We ran DFT-PBEsol on Sc3Zn in Pm-3m and found that its elastic constant C44 is 43.86 GPa, its Poisson's ratio from the Hill-averaged bulk and shear moduli is 0.254, its polycrystalline longitudinal sound velocity is 5.298 km/s, its speed of sound (shear waves, polycrystal) is 3.041 km/s and its Debye temperature (elastic) is 368.2 K.
We ran AM05 on Ta3VSe10 in Amm2 and found that its ΔE_f is -0.29 eV atom⁻¹.
We ran PET-OMat-S (machine-learned potential) on Co4HfTiSi4 in Cmmm and found that its ΔE_f is -0.68 eV atom⁻¹.
We ran r2SCAN+rVV10 on ScBN2 in P-3m1 (using the AlBN2 cell parameters) and found that its average nearest-neighbor distance is 1.776 Å and its average distance from the Sc site to its 3 nearest neighbors is 1.902 Å.
When AuGaO3 in C2/c is calculated with SevenNet-0 (machine-learned potential), the V/N is 12.7 Å^3/atom.
When ZrHfGe2 in Immm is calculated with DFT-PBE, the ΔE_f is -0.54 eV atom⁻¹.
When Ba2CuTeO6 in I4/mmm is calculated with DFT-PBEsol, the unit-cell parameter a is 5.658 Å, the volumetric mass density is 7.004 g cm⁻³ and the average nearest-neighbor distance is 2.133 Å.
We ran PBE+D3(BJ) on AuInSTe in R3m and found that its theoretical band gap E_g is 0.00 eV.
We ran PET-OMat-S (machine-learned potential) on PbHfO2S in P4/mmm (at p = 12 GPa) (remark: without LO-TO splitting) and found that its ω_max(Γ) is 573 cm-1.
When In3NAs2 in I-4m2 is calculated with DFT-PBEsol, the bulk elastic modulus is 72 GPa.
We ran DFT-PBE on HoCrC2 in Cmcm and found that its unit-cell parameter a is 3.334 Å, its lattice parameter b is 5.808 Å and its cell length c is 9.599 Å.
We ran PBE0 on YScAlN3 in Amm2 and found that its theoretical band gap E_g is 2.23 eV.